First-principles data

Ti7SiN8 (Fm-3m) by DFT-r2SCAN => density of states at the Fermi level 0.48 per eV per atom
Cu2SrS2 (Pnma, orthorhombic) by DFT-r2SCAN => energy separation between the two highest valence bands 0.14 eV
Hf2S3 (Cc, monoclinic) by DFT-r2SCAN => second-order elastic constant C44 63.7 GPa, second-order elastic constant C55 62.5 GPa, second-order elastic constant C66 56.7 GPa, second-order elastic constant C15 -1.0 GPa, second-order elastic constant C25 -1.2 GPa, second-order elastic constant C35 -1.3 GPa
GaKSe3 (P1, triclinic) by r²SCAN+rVV10 => formation energy -0.87 eV per atom
Ba4RhAsI2 (P2/m) by DFT-HSE06 => computed E_gap 1.22 eV
AuNiSc2C (P4/mmm, tetragonal) by DFT-r2SCAN => V/N 15.3 Å³/atom
EuLiFr2Cl6 (Fm-3m, cubic) by r²SCAN+rVV10 => conduction-band effective mass 5.50 m0
Re2Ra3O9 (R-3m, rhombohedral) by DFT-r2SCAN => density of states at the Fermi energy including spin-orbit interaction 0.27 per eV per atom